Simulation summary

[HSE06@PBE] GST124, 2D form, uniaxially strained by +1% along a shortest lattice vector: calculated VBM–CBM gap = 0.66 eV
[rev-vdW-DF2] ZrBi2Li2O4Se2 (space group I4/mmm): formation energy per atom = -1.80 eV/atom
[PBE0] SrBaH2Br4 (space group P1), P1-ordered, unlike-pair fraction 67% (remark: doubtful: it includes the strain energy of another functional's geometry): configurational energy (Pm ordering taken as zero) = 1.500 meV atom⁻¹
[SevenNet-l3i5 (machine-learned potential)] C2H4N4 (space group P21/c) (remark: doubtful: it includes the strain energy of another functional's geometry): formation energy per atom = -0.08 eV/atom